HSE06 run on monoclinic hafnium oxide in P2_1/c, No. 14, titanium–barium defect pair (TiHf–BaHf), charge -1, spin 1/2, about C1 symmetry, nucleus: Hf with 7 O at 2.01 to 2.32 Å, 2.11 Å from the atom with the most spin (remark: this charge is never the stable one; the isotropic part lacks core polarization) finished: ¹⁷⁷Hf A-tensor eigenvalue of smallest magnitude = -12.9 MHz, intermediate-magnitude principal value of the ¹⁷⁷Hf hyperfine tensor = -13.9 MHz, principal component of A(¹⁷⁷Hf) with the largest absolute value = -15.0 MHz